Simulation summary

| Formula | Functional | Height of Ni above the clean surface's top atoms [Å] | Displacement of Ni from the lattice site [Å] | Distance from Ni to the nearest Rh [Å] | Distance from Ni to the nearest Al [Å] | Bader charge of Ni [e] | Largest displacement of a host atom [Å] |
|---|---|---|---|---|---|---|---|
| Ni_Al defect 2.2 Å beneath the Al/Rh-terminated (110) surface of RhAl | rev-vdW-DF2 | -2.21 | 0.03 | 2.52 | 2.94 | 0.08 | 0.09 |